{"compound": "HfZr3Zn2In2", "space_group": "I4mm", "method": "DFT (PBEsol)", "volume [Å³ per atom]": 19.4}
{"compound": "NbRuMo2", "space_group": "F-43m", "method": "HSE06 hybrid DFT", "Poisson's ratio (Hill average)": 0.317, "longitudinal speed of sound in a polycrystal [km/s]": 6.420, "transverse speed of sound in a polycrystal [km/s]": 3.326, "elastic Debye temperature [K]": 445.5}